Calculated properties

a-SiO2 with a surface OH coverage of 4.1 per nm², reaction O-H* + MoOF4 → O-MoOF3* + HF at a full inhibitor layer of acetic acid (bound by AcOH + OH* → C2H3O2* + H2O; 3.4 per nm²), supercell area of 1.45 nm²; r2SCAN+rVV10 (remark: one patch of a glass that a learned potential made; the slab has a lower form); Bader partial charge on the reacting O atom in the transition-state structure -1.47 e; Bader partial charge on the reacting H atom in the transition-state structure 0.71 e; Bader partial charge on the reacting Mo atom in the transition-state structure 2.98 e; Bader partial charge on the reacting F atom in the transition-state structure -0.74 e
a-HfO2 with a surface OH coverage of 6.7 per nm², reaction HfCl4 → HfCl3* + Cl* at a full inhibitor layer of butylamine (bound by BuNH2 + OH* → C4H10N* + H2O; 4.2 per nm²), less one molecule per cell,, supercell area of 1.19 nm²; r2SCAN+rVV10 (remark: an unconfirmed saddle; one patch of a glass that a learned potential made); Bader partial charge on the reacting O atom in the transition-state structure -1.32 e; Bader partial charge on the reacting Cl atom in the transition-state structure -0.72 e
hydroxylated α-Al2O3(0001) with 15.3 bridging OH/nm², reaction Ru(dmbd)(CO)3 → Ru(dmbd)(CO)2* + CO (neutral ligand's displacement; dmbd = 2,3-dimethylbutadiene), surface supercell of 1.37 nm²; r2SCAN+rVV10; q_Bader of the reacting O atom at the TS -1.50 e; q_Bader of the reacting Ru atom at the TS 0.73 e; q_Bader of the reacting C atom at the TS 1.19 e